Simulation summary

r2SCAN+rVV10 run on Li2Pd3Sn2 in R3m finished: density = 8.01 g/cm³, energy above competing phases = 18 meV/atom, cohesive energy = 3.96 eV/atom, states at Fermi level = 0.26 per eV per atom
HSE06 hybrid DFT run on AlSiTe in R3̄m, rhombohedral finished: volume = 28.8 Å³ per atom
r2SCAN+rVV10 run on BiTi₂ in I4/mmm, tetragonal finished: volume = 20.4 Å³ per atom
r2SCAN meta-GGA run on manganese distannide in I4/mcm, tetragonal finished: elongation of the equilibrium shape = 1, flatness of the equilibrium shape = 1.008, mean surface energy of the equilibrium shape = 0.72 J/m², formation energy of a 5 nm particle = 0.134 eV per atom, sphericity of the equilibrium shape = 0.95